Calculated properties

Task: estimate the MACE-MPA-0 (machine-learned potential) result for rhombohedral Au2BaMg (R-3m, #166).
Answer: average volume per atom 27.6 Å³/atom

Task: estimate the r2SCAN meta-GGA result for monoclinic Ag4CsKRb2Te4 (C2/m, #12) (remark: without LO-TO splitting).
Answer: highest optical phonon frequency at Γ 143 cm^-1